Simulation summary

LAK ΔSCF on r2SCAN geometries predicts that an O atom (neighbours Ga at 1.81 Å (which has 5 O), Ga at 1.83 Å (5 O), Zn at 1.99 Å (4 O); 3.27 Å from the defect) at an O vacancy holding one H (charge -1; as H on metal; the missing O was bonded to 2 Ga and 2 Zn; nearest metals Zn at 1.6 Å, Ga at 1.8 Å, Ga at 2.1 Å, Zn at 2.2 Å and Ga at 3.2 Å) in amorphous Ga-Zn oxide (Ga:Zn = 5:1) (remark: not checked against measurements; a learned potential made the glass; metals trap two of the electrons; without the cell's charged background, about 0.2 eV higher per unit of positive charge) has an O 1s core-level binding energy shift relative to the O average in the defect-free film of -0.80 eV.
r2SCAN on r2SCAN+rVV10 geometries predicts that an Al atom (bonded to C and 2 Cl, and to Co of the surface) of intact adsorbed AlMeCl2 on bare CoSi2(111), ending in a Si-Co-Si trilayer (coverage 0.91 per nm²) (remark: at best metastable, as a reacted form is lower) has a ground-state Bader charge of Al of 2.17 e, an Al Bader charge (core-hole state, incl. hole charge) of 1.56 e and an increase in the adsorbate's Bader electron population with the core hole (an overestimate of the charge transfer) of 1.26.
r2SCAN+rVV10 with PBEsol's Born charges and ε∞ predicts that the 8-formula-unit perovskite BaZrO₃ cell containing 1 Ca in place of Zr and 1 vacant O site (stress-free Pm cell, most stable ordering found, pseudocubic frame with a ≤ b ≤ c, single-domain state at 0 K, strain held fixed) (remark: not checked against measurements; the cell is polar, so this may be a frozen ferroelectric's response) has an a-axis large-signal dielectric constant κ for a ±1 MV/cm field swing of 44.1, an induced polarization P_ind (1 MV/cm, E ∥ a, stiffer sense) of 3.75 μC/cm², an energy storage density at 1 MV/cm along the a axis, in the stiffer sense of 1.87 J/cm³, a field-induced polarization along a at 1 MV/cm (softer sense) of 3.88 μC/cm² and a stored energy density ∫E dP from 0 to 1 MV/cm along a, in the softer sense of 1.93 J/cm³.
r2SCAN meta-GGA predicts that B substituting for C close to the interface of SiO₂ with the polar 4H-SiC surfaces (within the 4H-SiC layer, 1.3 Å from its Si-polar (0001) face adjoining SiO₂ at interface 1, site bonded to 4 Si) (remark: one site in one model; the same calculation in HSE06 missed its lab check) has a thermodynamic transition level ε(0/-1) relative to the 4H-SiC valence band maximum of 0.42 eV.
r2SCAN meta-GGA gives the recoil ejection of SiF(NH2) from the surface of amorphous Si₃N₄ bearing NH₂ and NH, reconstructed and then loaded with 3.4 HF per square nanometre (recoil group: whole SiF(NH₂), direction: outward normal, Si-N bonds to surface: 2, depth of group's Si below highest atom: 2.02 Å, cell: 1.16 nm², temperature: 0 K) (remark: a learned potential made the glass) an average Bader charge on the bonded N neighbours prior to recoil of -2.14 e.
HSE06 on r2SCAN geometries gives an O atom (bonded to 4 Zn; 3.41 Å from the defect) at an O vacancy (charge 0; the missing O was bonded to 1 In and 3 Zn; nearest metals Zn at 1.6 Å, Zn at 1.8 Å, Zn at 1.8 Å, In at 2.6 Å and Zn at 3.1 Å) in amorphous ternary oxide containing indium and zinc in a mole ratio of 1 to 3 (remark: such values missed their lab check; a learned potential made the glass) a ¹⁷O quadrupole coupling constant (C_Q) of -2.13 MHz.
r2SCAN+rVV10 predicts that aniline adsorbed on Si(111), with one OH on each top Si atom (intact molecule, surface coverage 0.87 nm^-2) (remark: an idealized termination) has an O-H(surf)···N hydrogen bond length (shortest, H···N) of 1.78 angstrom, a maximum adsorption-induced C–N bond length change of 0.014 angstrom and a maximum adsorption-induced N–H bond length change of 0.011 angstrom.
rev-vdW-DF2//r2SCAN+rVV10 gives the removal of one surface atom as AuF(g) on initially bare Au(111), after adsorbing 20.6 F per nm² (0.87 nm² cell) (remark: not checked against measurements; a rebuilt layer, which a real surface needn't reach; an upper bound) a lowest-energy removal cost among the sites examined, any ligands taken off the surface of 2.88 eV.
ωB97M-V/SMD//B3LYP-D4 gives the aqueous cleavage of the Hf-N bond of Hf(OH)3-NH2 (a cluster model of the oxidised surface of a nitride of Hf) by water (3 further explicit waters, in pure water, hydrolysis) (remark: this method missed its lab check; the metal has fewer neighbors than in many solids, so may react far more easily than its film; the metal may hold too few waters; ωB97M-V's barriers on metals are below measured ones) a ΔG‡(25 °C, largest rise from reactants or any earlier minimum) of 46.5 kJ/mol and a log10 of the Eyring rate constant per bond (s⁻¹) in pure water at 25 °C of 4.6.
r2SCAN+rVV10 predicts that a single Mn adatom on 1L-MoSe₂ (remark: this method missed its lab check on metal adatoms) has an adsorption energy relative to the free atom (negative = bound) of -0.880 eV.
r2SCAN molecular dynamics predicts that the recoil ejection of As from the surface of GaAs(100)-(2×2), ending in As-S pairs (kick along the outward normal to the As atom, which has 2 As-Ga and 1 As-S bonds to the surface and is outermost, 1.28 nm² cell at 0 K, one trajectory after a recoil of 6.679 eV) has an elevation of As relative to its starting height at an elapsed time of 286.47 fs of 3.52 angstrom.
LAK on r2SCAN geometries predicts that an O atom (bonded to 4 In; 3.56 Å from the defect) at interstitial H (charge -1; as a hydroxyl; nearest metals Zn at 2.4 Å, In at 2.6 Å, In at 2.6 Å, In at 2.7 Å and In at 2.9 Å) in amorphous ternary oxide containing indium and zinc in a mole ratio of 5 to 1 (remark: such values missed their lab check; a learned potential made the glass; metals trap two of the electrons, and in HSE06 such forms are almost never as stable as charge +1; includes a lasting rearrangement of the glass) has a ¹⁷O quadrupole coupling constant (C_Q) of -2.42 MHz.
rev-vdW-DF2 predicts that a lone indium adatom on bare cubic-phase TaN(100) with a distorted structure (remark: a soft, vacancy-free slab, unlike the real crystal) has a distance to the closest N atom at the energetically most favorable site of 2.39 angstrom, a height above the topmost atom of the clean surface at the most stable adsorption site of 1.90 angstrom, a Bader charge at the most stable site of 0.06 e and an absolute Hirshfeld spin moment of the adatom at its most stable site of 0.00 Bohr magnetons.
r2SCAN meta-GGA predicts that As on N's site next to Zn on Ga's site in wurtzite GaN [P63mc] (in its lowest form at each charge) (remark: not checked against measurements) has a lowest principal value of the force dipole tensor at defect charge q = -1, Fermi level at the top of the valence band (positive when it dilates the crystal) of 20.4 eV, an intermediate principal value of the elastic dipole tensor (positive = expansive) for charge state -1, Fermi level at the VBM of 20.9 eV and a largest elastic dipole eigenvalue at charge -1, Fermi energy at the valence-band maximum (positive if the lattice expands) of 24.8 eV.
HSE06-D3(BJ)//r2SCAN+rVV10 predicts that the etch step *OH + *OH → *O + H2O(g) (H2O forming from OH and a neighbouring OH; once the site has reacted with 2 HBr) on hexagonal La₂O₃, clean (0001) surface (1.20 nm² slab model) (remark: the initial surface may have a lower form) has a computed band gap of the thin slab before the reaction step, including surface states of 5.21 eV, an E_HOMO − E_vac of the slab before reaction of -7.09 eV and a LUMO level of the slab before the etch step (E_vac = 0) of -1.87 eV.
r2SCAN meta-GGA gives Zr on Y's site next to Zr on Y's site in cubic Y2O3 [Ia-3] (in its lowest form at each charge) (remark: not checked against measurements) a relaxation volume ΔV_rel of the 0 charge state of -9.4 Å^3, a biaxial strain coefficient of the defect formation energy ((001) plane, tensile positive), lowest value over all orientations, charge state 0 of 77 meV/%, a maximum dE_f/dε over defect orientations for biaxial tensile strain in the (001) plane, charge state 0 of 104 meV/%, a dE_f/dε for uniaxial stress ∥ [110] (ε > 0 in tension, q = 0, min. over orientations) of 4 meV/% and a maximum ∂E_form/∂ε over orientations, uniaxial tension along [110] with lateral relaxation, charge state 0 of 61 meV/%.
DFT (PBEsol) predicts that Co substituting for Al at the coincidence interface of Al-terminated θ-CuAl2(001) with Ti(0001) (areal solute density 1/1.08 nm⁻², commensurate 3:15 surface cells, θ = 15°, ε(Ti) = 0.1%, -3.6%) (remark: the same calculation in r2SCAN missed its lab check; an idealized interface, with no sites tried inside the Ti; the partner has distorted; may depend strongly on the coverage; the interface was relaxed in a higher electronic state; the conductor would break within itself first; the fracture surfaces are metastable) has a Rice-Wang embrittlement energy per solute atom, signed negative for embrittlers and positive for cohesion enhancers, solute ending up on the CuAl₂ fracture surface of 0.59 eV.
r2SCAN+rVV10 predicts that a surface Ru atom (bonded to 9 Ru, and to Cl of the adsorbate; 1.2 Å below the adsorbate-free surface's top heavy atom; one of 2 alike) beside intact adsorbed WCl5 on Ru(0001)-(2×2) with 0.25 ML of O in hcp sites (θ = 0.99 nm⁻²) has a shortest Ru–Ru bond of 2.59 angstrom, a maximum Ru–Ru bond length of 2.73 angstrom and a Ru–Cl(ads) bond length of 2.46 angstrom.
r2SCAN meta-GGA predicts that a carbon atom occupying an oxygen lattice site in HfO₂ (hafnia) [Pca2₁] (O site surrounded by 3 Hf atoms averaging 2.10 Å away, m_tot(q = 0) = 0 μB, m_tot(q = -1) = 1 μB, q = -1 not in its ground-state configuration) (remark: a lower electronic state was found; one vibration describes it poorly; from an extrapolated curve; such values missed their lab check) has an electron–phonon coupling strength (Huang–Rhys factor) in charge state -1, from the geometry of charge state 0 of 93.
PBEsol ΔSCF on r2SCAN+rVV10 geometries gives a C atom (in C4H10AlO; bonded to 3 H and Al) of the adsorbed product of the step N-H* + AlMe2(OiPr) → N-AlMe(OiPr)* + CH4 on (101)-oriented α-cristobalite SiO₂ with 4.9 × 10¹⁴ surface NH₂ groups/cm² (θ = 0.61 nm⁻²) (remark: not checked against measurements; one of several forms of this termination; the surface is metastable, as it has a lower form; the product may have lower forms) a shift in C 1s binding energy from that of C bonded to 3 H and Al in dimethylaluminum isopropoxide (DMAI) vapor of -1.74 eV.
r2SCAN meta-GGA gives O interstitial at a threading edge dislocation in SiC (silicon carbide) [P6₃mc] (4H stacking, [0001] line with b = 1/3⟨11-20⟩, glide on (11̄00), lowest-energy reconstruction found for the core, single defect per 10.1 Å length of dislocation) an O nearest-neighbour distance at the dislocation core (q = +1) of 1.76 angstrom, a Löwdin charge on O at the dislocation core in charge state +1 of -0.72 e, a distance from the dislocation core center to the most stable site, q = +1 of 2.2 angstrom and an excess Voronoi volume of its most stable site in the clean dislocation core, for charge state +1 of 7.1 %.
r2SCAN+rVV10 gives the etch step COF2(g) → COF (on 1 Al and 1 N) + F (on 1 Al), with the surface's Al-N formed, and Al-N parted (COF2 breaking its C-F bond) on bare AlN(10-10) (0.93 nm² cell) (remark: not checked against measurements; crowded by its periodic images; no saddle was found) a reaction barrier relative to the initial structure of the pathway of 0.00 eV.
rev-vdW-DF2 predicts that H₂ adsorbed on the N(CH₃)₂-precovered (2.9 nm⁻²), Al/Ir-terminated IrAl(110) surface (lateral cell area: 1.02 nm²) has a Bader charge on the adsorbate (net) of -0.02 e, a work function change upon adsorption, ΔΦ of 0.01 eV and a highest adsorbate normal-mode frequency (harmonic approximation) of 4240 cm-1.
r2SCAN+rVV10//rev-vdW-DF2 predicts that the reaction PtF6(g) + 6 CH3CH2I(g) + 3 H2(g) → Pt(s) + 6 C2H4(g) + 6 HF(g) + 6 HI(g) (remark: this method missed its lab check, putting depositions too far uphill) has a ΔE_rxn (electronic) of -1.39 eV, a free energy change of the reaction at 200 °C, 1 bar of each gas of -7.48 eV, a free energy change of the reaction at 300 °C, 1 bar of each gas of -8.62 eV and a free energy change of the reaction at 400 °C, 1 bar of each gas of -9.75 eV.
DD-PBE0 on HSE06 geometries predicts that a silver atom occupying a zinc lattice site paired with a lithium atom occupying a zinc lattice site in wurtzite zinc oxide [P6₃mc] (charge 0, spin 1, about Cs symmetry, nucleus: O with 3 Zn at 1.95 to 1.99 Å and 1 Ag at 2.12 Å, 2.12 Å from the atom with the most spin, mean of 2 alike) has an isotropic hyperfine parameter a for ¹⁷O of -10.6 MHz, a ¹⁷O dipolar hyperfine coupling T (A∥ = a_iso + 2T) of -11.4 MHz, a ¹⁷O quadrupole coupling constant of -2.13 MHz and an atomic spin population (Voronoi partitioning) of 0.170 electrons.
r2SCAN meta-GGA gives Ru substituting for Co at the coincidence interface of B20 CoSi(001) with Ti-terminated TiN(111) (most stable site, one solute atom per 1.15 nm², matched at 6:15 surface cells, rotated by 0°, TiN strained by 1.5% and -2.4%) (remark: an idealized interface, with no sites tried inside the TiN; r2SCAN probably overstates its magnetism; the host has moments that may be an artifact; the interface was relaxed in a higher electronic state) a distance from the Ru solute to the nearest Si atom of 2.40 angstrom, a distance from the Ru solute to the nearest Co atom of 2.69 angstrom, a distance from the Ru solute to the nearest Ti atom of 2.95 angstrom, a Bader charge of the Ru solute of -0.93 e, a Hirshfeld magnetic moment of the ruthenium solute of 0.07 Bohr magnetons and a Voronoi polyhedral volume of the Ru solute atom of 13.1 Å^3.
ωB97M-V/SMD//B3LYP-D4 gives aqueous-phase HF attack cleaving the Ti–N linkage of the TiF₃-NHTi(OH)₃ cluster representing an oxidized titanium nitride surface (3 extra explicit H2O, [etchant] = 1 M, incoming ligand coordinates to the metal first) (remark: this method missed its lab check; the metal has fewer neighbors than in many solids, so may react far more easily than its film; the metal may hold too few waters; ωB97M-V's barriers on metals are below measured ones; forms with a further bridge, which can be much lower, were left out) a ΔE‡_elec(gas) contribution to ΔG‡ (25 °C) of 49.0 kJ/mol, an implicit-solvent correction to the activation free energy at 25 °C of -2.9 kJ/mol, a zero-point energy contribution to the Gibbs free energy of activation at 25 °C of -9.0 kJ/mol, a thermal contribution to the activation enthalpy (excluding zero-point energy) at 25 °C of 1.8 kJ/mol and an activation entropy term −TΔS‡ at 25 °C of -4.2 kJ/mol.
r2SCAN+rVV10 predicts that a shorted capacitor of tetragonal (P4mm) BaTiO3 (001) between Pt(001) electrodes (17 cation planes thick, ending in TiO2, fcc Pt strained to fit the film, abrupt single-domain model, with Hf in place of all the outermost cations at its top interface, polarized toward the top interface, at the interface that the polarization points toward) (remark: not checked against measurements) has a density of atomic contacts across the interface between film-side Hf and electrode-side Pt of 25.4 per nm², a minimum d(Hf–Pt) across the interface (film Hf, electrode Pt) of 2.93 angstrom and an average Hf(film)–Pt(electrode) contact distance of 2.93 angstrom.
PBE0-D3(BJ)/SMD//B3LYP-D4 gives Ge–Si oxidation by HO₂⁻(aq) in SiGe modeled as the GeH(OH)₂-SiH₃ cluster (multistep oxidation in 1 M etchant with 3 extra explicit solvent waters) (remark: this method missed its lab check; ωB97M-V's barriers for Ge and SiGe are far above those from measured etch rates) a largest free energy barrier at 25 °C measured from the reactants or any preceding on- or off-pathway minimum of 25.4 kJ/mol.
BEEF-vdW on rev-vdW-DF2 geometries predicts that an ordered monolayer of the thiol C6H5F9S (R-SH → RS* + ½ H2, R = 1H,1H,2H,2H-perfluorohexyl) on clean cobalt (0001) surface (areal density 3.81 nm⁻², 2-molecule supercell) (remark: this kind of calculation missed its lab check; such changes were mostly too negative) has a work function difference (coated minus uncoated) of 0.55 eV.
harmonic transition-state theory on optB88-vdW//rev-vdW-DF2 gives (CH₃)₂NNH₂(ads) → CH₃N(CH₂)NH₂(ads) + H(ads) on Rh(111) at a CO precoverage of 9.9 nm⁻² (lateral cell area: 1.01 nm²) (remark: the same calculation in rev-vdW-DF2 missed its lab check on clean surfaces' barriers; the layer rearranges into a higher form than its reference, and a lower one may exist; may be too fast, as any rise to the separated fragments isn't counted) a lg(k_fwd/s⁻¹) at 200 °C of 7.2, a lg(k_fwd/s⁻¹) at 300 °C of 8.5 and a lg(k_fwd/s⁻¹) at 400 °C of 9.3.
RPBE on rescaled r2SCAN geometries predicts that a free-standing 0.62 nm diameter [110] nanowire of Al2Sc [Fd-3m] (9 atoms per repeat, as Al6Sc3) (remark: functionals differ widely on its moments) has a largest local magnetic moment on any atom of 0.34 Bohr magnetons, a min. on-site moment μ_min (negative if antiparallel to μ_max) of -0.01 Bohr magnetons and a summed site magnetic moments Σm_i per 9-atom cell of 0.62 Bohr magnetons.